Simulation summary

[HSE06] Rb3Co(NO3)Cl4 (space group Pnma): ε_inf = 2.39, refractive index = 1.54, double refraction = 0.042, sub-bandgap reflectance = 0.046, electronic polarizability = 22.4 Å³ per formula unit
[HSE06] Ba2Cu2ThSe5 (space group C2/m): ε_inf = 6.60, refractive index = 2.57, double refraction = 0.169, sub-bandgap reflectance = 0.193, electronic polarizability = 40.9 Å³ per formula unit